Simulation summary

Co (P6<sub>3</sub>/mmc), free-standing [2-1-10] nanowire (d = 0.98 nm), 18-atom repeat unit, axial transport at 300 K by RPBE on rescaled PBEsol geometries (remark: not checked against measurements; a lower magnetic state may have been missed) -> ballistic conductance 14.3 G₀, ballistic conductance per cross-sectional area 1.40 ×10¹⁵ S/m², ratio to the bulk's ballistic conductance per area 1.31, ratio to the bulk's conductivity (at the same constant relaxation time) 1.27, share of the ballistic conductance in the majority spin channel 42 %
[Hf(O<sub>2</sub>)(OH)<sub>4</sub>(H<sub>2</sub>O)]²⁻ dianion in the aqueous phase, distorted pentagonal bipyramidal, singlet, ligand bound by 2 O; ligand, in any protonation state: peroxide by ωB97M-V/SMD//B3LYP-D4 with no outer waters -> Wiberg bond order from Hf to the ligand's O 0.59, lowest Wiberg bond order from Hf to hydroxide 0.59, highest Wiberg bond order from Hf to hydroxide 0.61, Wiberg bond order from Hf to water 0.23
GaEt3 adsorbed on Si(100)-(2×1), with one Cl on each dimer atom, coverage 0.85 per nm², reacted: split into GaC4H10Cl (with Cl from the surface, unbound) and C2H5 (on Si), 1 Ga-C bond opened by RPBE-D3//r2SCAN+rVV10 (remark: not checked against measurements; other products may be lower) -> reactive adsorption energy from the gas (negative if exothermic) -1.20 eV
a single Mo adatom on Cu(100) with Al in a quarter of its top layer by r2SCAN+rVV10 (remark: the added element's arrangement is assumed) -> distance to the nearest Cu atom (at its lowest site) 2.58 Å, height above the clean surface's outermost atom (at its lowest site) 1.85 Å, Bader charge (at its lowest site) 0.11 e, magnitude of its Hirshfeld spin moment (at its lowest site) 3.91 μB
antiparallel bilayer of CdI2-type CaCl2 on InSe in AbbA BaC stacking, atomic planes listed from the bottom, A/B/C for anions, layers strained to share one in-plane unit cell by optB86b-vdW (remark: not checked against measurements) -> valence band maximum relative to the vacuum above -6.064 eV, conduction band minimum relative to the vacuum above -4.514 eV
wurtzite GaN (P6<sub>3</sub>mc), P incorporated on the N sublattice, charge +1, spin 1/2, about C1 symmetry, nucleus: P with 4 Ga at 2.23 to 2.29 Å, part of the defect and with the most spin by r2SCAN on HSE06 geometries (remark: the isotropic part lacks core polarization) -> isotropic ³¹P hyperfine coupling a 68.3 MHz, axial ³¹P hyperfine coupling b (A∥ = a + 2b) 99.5 MHz
third intermediate in the aqueous cleavage of the Si-N bond of SiF3-N(SiH3)2 (a cluster model of silicon nitride) by water (helped by H3PO4), 3 further explicit waters, etchant at 1 mol/L, associative path; at this point: adduct by B3LYP-D4/C-PCM -> Si-N distance (bond to the leaving group) 1.959 Å, Si-O distance (new bond) 1.662 Å, angle between the new bond and the bond to the leaving group 87 degrees
CH<sub>2</sub>C(O)CHC(CH<sub>2</sub>)O adsorbed on the Ru(10-11) surface by rev-vdW-DF2 -> shortest bond from adsorbate C to surface Ru 2.15 Å, shortest bond from adsorbate O to surface Ru 2.02 Å, longest C-C bond length within the adsorbate 1.46 Å, longest C-O bond length within the adsorbate 1.37 Å
a-SiO<sub>2</sub> slab with 4.1 surface OH per nm², reaction O-H* + Mo(PhEt)2 → O-Mo(PhEt)(PhEt·H)* (Mo(PhEt)2 = bis(ethylbenzene)molybdenum) at a full inhibitor layer of trimethoxy(propyl)silane (bound by Si(nPr)(OMe)3 + H* → SiC5H13O2* + CH4O; 2.8 per nm²), supercell area of 1.45 nm² by HSE06-D3(BJ)//r2SCAN+rVV10 (remark: not checked against measurements; an unconfirmed saddle; one patch of a glass that a learned potential made; the slab has a lower form) -> transition-state energy (relative to the separated reactants) 3.74 eV, activation barrier (from the adsorbed state) 4.46 eV, shift of the transition-state energy by the inhibitor (inhibited less uninhibited surface, each at its best site) 3.83 eV
low-density amorphous InGaZnO<sub>4</sub> (5.53 g/cm³), In atom (neighbours O at 2.10, 2.12, 2.16, 2.20 and 2.25 Å; nearest metal Ga at 2.95 Å; 2.52 Å from the defect) at an O vacancy (charge +1; the missing O was bonded to 2 In and 1 Ga; nearest metals Ga at 1.9 Å, In at 1.9 Å, In at 2.5 Å, Zn at 3.2 Å and In at 3.5 Å) by r²SCAN (remark: a learned potential made the glass; this form is never the stable one in HSE06) -> net s spin on the atom (in its PAW sphere) 0.001 electrons, net p spin on the atom (in its PAW sphere) 0.000 electrons, net d spin on the atom (in its PAW sphere) 0.001 electrons
hydroxylated ZrO<sub>2</sub>(-111) in the monoclinic phase, with 4.5 bridging OH/nm², inhibitor layer of ethanol (bound by EtOH + OH* → C2H5O* + H2O), supercell area of 1.33 nm² by optB88-vdW//r2SCAN+rVV10 (remark: r2SCAN+rVV10 missed its lab check on layers' densities and losses) -> saturation coverage (until sites run out or further molecules gain over 0.8 eV less than the first) 4.5 molecules per nm²
Pd2Si (P-62m), Pd vacancy by GGA-PBEsol (remark: the same calculation in r2SCAN missed its lab check on diffusion in compounds; the crystal distorts easily, so it may depend on the cell) -> migration barrier (in the basal plane) 1.13 eV, activation energy of diffusion, formation plus migration (in the basal plane, stoichiometric crystal at 300 °C) 2.24 eV, migration barrier (along c) 0.88 eV, activation energy of diffusion, formation plus migration (along c, stoichiometric crystal at 300 °C) 1.99 eV
α-SnO (P4/nmm), K incorporated on the Sn sublattice by r2SCAN+rVV10 -> distance from the K atom to its nearest neighbour, O (charge -1) 2.57 Å, displacement of the K atom from the lattice site (charge -1) 0.28 Å
clean Pt(111), reaction [C6H15O3Si]* + MoO2Cl2 → Cl* + [C6H15O3Si]MoO2Cl* at a full inhibitor layer of trimethoxy(propyl)silane (bound by Si(nPr)(OMe)3 → SiC6H15O3* + ½ H2; 1.8 per nm²), supercell area of 1.67 nm² by rev-vdW-DF2//r2SCAN+rVV10 (remark: not checked against measurements) -> reaction energy (from the separated reactants to the adsorbed products) -0.60 eV
combined attack of HF(aq) and H<sub>3</sub>O⁺(aq) that cleaves the Si–N bond in silicon nitride modeled as the cluster Si(NHSiH<sub>3</sub>)F<sub>2</sub>-NHSiH<sub>3</sub>, 1 M pre-complexed etchant, +3 explicit H2O, associative route by ωB97M-V/SMD//B3LYP-D4 (remark: this method missed its lab check; a structure keeps a stray imaginary mode) -> electronic energy of the first transition state relative to the separated reactants (Si-F forms and H transfer) -18.4 kJ/mol
gaseous CH2F, name: fluoromethyl radical by ωB97M-V//ωB97X-D3(BJ) -> C 2p share of the extra electron's orbital in the relaxed anion 73 %, C 2s share of the extra electron's orbital in the relaxed anion 13 %, F 2p share of the extra electron's orbital in the relaxed anion 9 %, root-mean-square radius of the extra electron's orbital in the relaxed anion 1.4 Å
gaseous Bi(SiH3)⁻, doublet, anion of: (silyl)bismuth by ωB97X-D3(BJ) -> zero-point energy 0.633 eV, lowest harmonic wavenumber 308 cm-1, highest harmonic wavenumber 2113 cm-1
dissociative electron capture by gaseous WSF<sub>4</sub> to give WF<sub>4</sub>⁻ and atomic sulfur by CCSD(T)//ωB97X-D3(BJ) (remark: not checked against measurements; a large triples correction) -> thermochemical threshold energy at 0 K 2.80 eV
hydroxyl-covered monoclinic HfO<sub>2</sub>(-111) with OH densities of 2.3 nm⁻² (terminal) and 2.3 nm⁻² (bridging), Ru atom (bonded to 10 C) of intact adsorbed (2,4-dimethylpentadienyl)(ethylcyclopentadienyl)ruthenium, coverage = 0.76/nm2 by r2SCAN ΔSCF on r2SCAN+rVV10 geometries (remark: its lab check passed, but had no case like this; its calibration, in a metal, may not carry over; less sure for a transition metal in a compound) -> core-level Ru 3d5/2 binding energy (from the vacuum level of the adsorbate-free surface, calibrated to one measured line) 285.62 eV
substitutional fluorine impurity (F_O) in amorphous In-Ga-Zn-O of composition In:Ga:Zn = 3:2:1, charge -1, as a fluoride ion, with two electrons trapped near it, with F bonded to Ga at 1.90 Å, Zn at 2.07 Å by r²SCAN (remark: a learned potential made the glass; in a larger cell the conduction band may take its electrons) -> highest harmonic wavenumber of the defect's atoms, with the host held 435 cm-1, Bader charge of that F -0.80 e
WF<sub>6</sub> + SiCl<sub>3</sub> → WF<sub>5</sub> + SiCl<sub>3</sub>F reaction with all species adsorbed on the Si-terminated (112) surface of the tetragonal phase of WSi<sub>2</sub> by harmonic transition-state theory on r2SCAN+rVV10//rev-vdW-DF2 (remark: the same calculation in rev-vdW-DF2 missed its lab check on barriers; a much lower path may exist; further bonds break past the saddle) -> log10 of the forward rate constant in s⁻¹ (200 °C, per site at unit coverages) -10.2, log10 of the forward rate constant in s⁻¹ (300 °C, per site at unit coverages) -6.3, log10 of the forward rate constant in s⁻¹ (400 °C, per site at unit coverages) -3.5, log10 of the backward rate constant in s⁻¹ (300 °C, per site at unit coverages) -4.6
amorphous In-Ga-O with In:Ga = 3:1, In atom (bonded to 6 O; 2.61 Å from the defect) at interstitial H (charge -1; as a hydroxyl; nearest metals In at 2.6 Å, In at 2.6 Å, In at 2.7 Å, Ga at 2.8 Å and Ga at 2.9 Å) by LAK on r2SCAN geometries (remark: such values missed their lab check, which had only other elements; a learned potential made the glass; it may ionize in a larger cell; metals trap two of the electrons, and in HSE06 such forms are almost never as stable as charge +1) -> quadrupole coupling C_Q of ¹¹⁵In 58 MHz
isolated neutral Ni–As diatomic system, lowest electronic state found, relative to the separated-atom limit by scalar-relativistic PBE0 (remark: not checked against measurements) -> interaction energy (1.2 Å apart) 34.49 eV, interaction energy (1.3 Å apart) 20.57 eV, interaction energy (1.4 Å apart) 11.93 eV, interaction energy (1.5 Å apart) 6.352 eV, interaction energy (1.6 Å apart) 2.869 eV, interaction energy (1.8 Å apart) -0.521 eV
amorphous In-Ga-Zn oxide (In:Ga:Zn = 1:2:1), O atom (bonded to 1 In and 2 Ga at 1.91 to 2.05 Å), defect-free, quenched sample 1 by r2SCAN with semicore states (remark: such values missed their lab check; a learned potential made the glass) -> quadrupole coupling C_Q of ¹⁷O 5.79 MHz
Ti<sub>3</sub>SiC<sub>2</sub> (P6<sub>3</sub>/mmc), interstitial Al diffusion by r²SCAN (remark: not checked against measurements; a lower, disordered structure isn't counted) -> migration barrier (within the (001) plane) 0.11 eV, upper bound on the migration barrier (in all three dimensions) 7.99 eV, solution energy at the highest saddle (against bulk Al) 1.54 eV
bare Ir(111), surface Ir atom (bonded to 9 Ir, and to C of the adsorbate; 0.2 Å above the adsorbate-free surface's top heavy atom) beside intact adsorbed Mo(CO)6, coverage 0.98 per nm² by r2SCAN+rVV10 (remark: at best metastable, as a reacted form is lower) -> shortest bond length Ir-Ir 2.70 Å, longest bond length Ir-Ir 2.87 Å, bond length Ir-C (to the adsorbate) 1.95 Å
the aqueous cleavage of the Al-O bond of Al(OH)2(H2O)-OSi(OH)3 (a cluster model of a silicate of Al) by HF2⁻ with NH4⁺, 3 further explicit waters, etchant at 1 mol/L, its parts already together, a path on which the metal first binds the new group by ωB97M-V/SMD//B3LYP-D4 (remark: this method missed its lab check; the metal has fewer neighbors than in many solids, so may react far more easily than its film; the metal may hold too few waters; ωB97M-V's barriers on metals are below measured ones; forms with a further bridge, which can be much lower, were left out) -> gas-phase electronic part of the Gibbs energy barrier at 25 °C 113.1 kJ/mol, continuum solvation part of the Gibbs energy barrier at 25 °C -55.2 kJ/mol, zero-point part of the Gibbs energy barrier at 25 °C -6.8 kJ/mol, thermal enthalpy part of the Gibbs energy barrier at 25 °C -5.4 kJ/mol, entropic (-TΔS) part of the Gibbs energy barrier at 25 °C 11.9 kJ/mol
HfF<sub>4</sub>(100) with one added HfF<sub>4</sub> unit, reaction Hf* + 4 F* + Zn(C2H5)2(g) → HfF3(C2H5)(g) + ZnF(C2H5)(g) at the added Hf atom (originally bonded to 6 F), cell area 1.52 nm² by ωB97M-V//r2SCAN+rVV10 (remark: r2SCAN+rVV10 missed its lab check on which materials etch) -> overall reaction energy per atom removed 3.20 eV
NbCp(CO)4 adsorbed on Si-terminated NbSi2(10-12) precovered with 15.6 Nb per nm², A = 2.05 nm² by rev-vdW-DF2 (remark: the surface itself rearranges; it may split as it lands) -> shortest bond from adsorbate Nb to surface Nb 2.80 Å, shortest bond from adsorbate C to surface Nb 2.09 Å, shortest bond from adsorbate O to surface Nb 2.13 Å, longest Nb-C bond length within the adsorbate 2.44 Å, longest C-C bond length within the adsorbate 1.43 Å, longest C-O bond length within the adsorbate 1.40 Å
polar Pca2₁ HfO<sub>2</sub> containing Nd on 6.25% of cation sites together with compensating O-site vacancies on 1.56% of O sites, cell relaxed to zero stress, single Hf<sub>30</sub>Nd<sub>2</sub>O<sub>63</sub> SQS, lowest-energy polarization inversion path found with no imposed uniformity, 32 f.u. by HSE06 on r2SCAN+rVV10 geometries (remark: 4f levels left out) -> theoretical band gap (at the transition state) 5.1 eV
distorted cubic TaN(100) without adsorbates, O atom (in C5H7O; bonded to C, and to Ta of the surface) of reacted acetylacetone (enol) (split into C5H7O (on Ta) and OH (on Ta)), coverage = 0.65/nm2 by r2SCAN ΔSCF on r2SCAN+rVV10 geometries (remark: not checked against measurements; the thin slab distorts; the surface is metastable, as it has a lower form; the slab is probably too thin, so it may be 0.4 eV off; other products may be lower) -> core-level O 1s binding-energy shift (relative to O bonded to C in gaseous Hacac, after adding the adsorbate-free surface's work function) -2.40 eV, initial-state part of the O 1s shift (relative to O bonded to C in gaseous Hacac, after adding the adsorbate-free surface's work function) 0.52 eV, final-state (screening) part of the O 1s shift (relative to O bonded to C in gaseous Hacac, after adding the adsorbate-free surface's work function) -2.92 eV
hydroxylated (0001) surface of α-Al<sub>2</sub>O<sub>3</sub> at a bridging OH coverage of 15.3 nm⁻², band of the Al-O stretch of OH bonded to two Al (the lower in wavenumber of 2 such; 2 modes per cell) at the reacting site after the step O-H* + MoOCl4 → O-MoOCl3* + HCl, simulation cell of 1.4 nm² by GGA-PBEsol (remark: such values missed their lab check in r2SCAN+rVV10; the product may have lower forms; less sure, as it couples to atoms that were held) -> harmonic wavenumber (intensity-weighted mean) 660 cm-1